DFT results

[r²SCAN+DMFT at 600 K with a fixed double counting] CoPt8 in I4/mmm, no. 139, double counting: fixed, bands: r2scan, kelvin: 600 (remark: with mostly assumed scattering): paramagnetic PF (DMFT, 600 K) = 0.0 μW/(cm K²), paramagnetic DMFT electronic thermal conductivity at 600 K = 74.0 W/(m K)